Calculated properties

Q: What does r²SCAN+rVV10 give for the (001) surface of anti-Ruddlesden-Popper Ba4Sb2O (space group I4/mmm) (ending in Ba over Sb)?
A: The E_SS − E_V (filled surface states) is 0.46 eV and the azimuthally averaged tensile surface stress is 0.8 N/m.

Q: What does r2SCAN give for MoLu2O6(102) surface (space group No. 121) (terminated by O (out of LuO2) over LuO (out of LuO2) and MoO2)?
A: The E_SS − E_V (filled surface states) is 0.20 eV, the unoccupied surface-state position below the conduction band edge is 0.24 eV and the azimuthally averaged tensile surface stress is 2.0 N/m.